DFT (r2SCAN) run on AlHf7Ge15AsO48 (P1, no. 1), nonmagnetic calculation finished: volume = 13.7 Å³/atom
RPBE run on (11-2)-oriented Ni7Pd3 surface (C2/m, no. 12) (remark: on (11−2), next to Ni) finished: barrier to splitting gaseous CO2 in RPBE = 0.92 eV, transition-state energy for splitting CO2 in RPBE = 0.92 eV
DFT (r2SCAN) run on Th2RhP (Cmcm, no. 63) finished: bulk modulus = 111 GPa
r2SCAN+rVV10 run on BaSc2Se4 (Pnma, no. 62) finished: volume = 25.7 Å³/atom
r2SCAN+rVV10 run on Pb2Ta2O7 (Cmmm) finished: energy of formation = -2.36 eV/atom
DFT (r2SCAN) run on IrPdSi (F-43m, no. 216) finished: density = 12.18 g/cm³, energy above competing phases = 16 meV/atom, cohesive energy = 5.93 eV/atom, states at Fermi level = 0.34 per eV per atom
DFT (r2SCAN) run on (112)-oriented Li3Ir3In2 surface (P-4m2, no. 115) finished: adsorption energy of whole CH4 in r2SCAN = -0.12 eV
DFT (r2SCAN) run on Sc2Fe2RuAl (C2/m, no. 12) finished: mean energy of a set of vacancies = 2.45 eV
DFT (r2SCAN) run on LiCu5As2S8 (Pm, no. 6) finished: density = 4.12 g/cm³, energy above competing phases = 20 meV/atom, cohesive energy = 3.54 eV/atom
DFT (r2SCAN) run on Mg2CdZn2S5 (P21, no. 4) finished: energy of formation = -1.21 eV/atom
r2SCAN+rVV10 run on (11-20)-oriented Mg2Al2Si6C7O3 surface (P-3m1, no. 164) finished: ionization energy = 4.79 eV
DFT (r2SCAN) run on HfTaNbC3 (Imm2) finished: energy of formation = -0.82 eV/atom
DFT (r2SCAN) run on ScTi4N5 (Immm, no. 71) finished: energy of formation = -1.99 eV/atom
hybrid DFT (HSE06) run on α-selenium dioxide finished: calculated least direct gap = 5.34 eV
DFT (r2SCAN) run on Ti2ClF7 (C2/c, no. 15) finished: energy above competing phases = 19 meV/atom
r2SCAN+D4 run on (010)-oriented SbTe3 surface (Cmcm, no. 63) (remark: perhaps lowered by a distortion) finished: surface energy = 0.16 J/m2
DFT (r2SCAN) run on Lu12AlZr10O38(PO4) (Cm, no. 8) finished: net moment = 0.00 μB/atom
DFT (r2SCAN) run on (131)-oriented Ti6CN5 surface (C2/m, no. 12) finished: surface energy = 1.57 J/m2
DFT (r2SCAN) run on Ti2In2N (R-3m) finished: net moment = 0.00 μB/atom
optB86b-vdW run on Na2MgSbBr (P-3m1) finished: energy of formation = -0.90 eV/atom
r2SCANh run on CaSiP2 (Fdd2) finished: calculated least direct gap = 2.15 eV, density = 2.48 g/cm³, energy above competing phases = 17 meV/atom
DFT (r2SCAN) run on Pt2Ag2Hg (I4/mmm), no spin finished: bulk modulus = 151 GPa
r2SCAN+U run on Ni5O2(OH)4F2 (P2/m, no. 10) finished: shear modulus = 48 GPa, Young's modulus = 124 GPa
r2SCAN+rVV10 run on La2ON (I41/amd, no. 141) finished: net moment = 0.00 μB/atom
DFT (r2SCAN) run on ZnBeSiO4 (R3c) finished: density = 2.82 g/cm³, cohesive energy = 5.55 eV/atom
r2SCAN+U run on Sr2FeTiO6 (P4/mmm) finished: energy of formation = -2.84 eV/atom
the study of a defect (r2SCAN, against HSE06's band edges) run on Mg8Ga11Sn8As27 (I-4, no. 82), Ge_Ga defect finished: defect's formation energy in mid-gap, under the growth that favours it = -0.76 eV
DFT (r2SCAN) run on Ni3Sn-type La3Al (P63/mmc), dilute Ni solute finished: heat of solution of Ni on Al's site = 0.38 eV, heat of solution of Ni on Al's site at saturation = 1.04 eV, change of volume by one atom of Ni on Al's site = -7.0 Å³
DFT (r2SCAN) run on NbPt2 (Immm, no. 71) finished: net moment = 0.00 μB/atom
r2SCAN+rVV10 run on KSc3Te4 (P-3m1, no. 164) finished: net moment = 0.00 μB/atom
DFT (r2SCAN) run on NaTa7Nb2C9 (P1, no. 1) finished: density = 11.71 g/cm³, energy above competing phases = 111 meV/atom, cohesive energy = 7.81 eV/atom, states at Fermi level = 0.20 per eV per atom
hybrid DFT (HSE06) run on Mg2RhAgSb2 (P21/m) finished: calculated band gap = 0.00 eV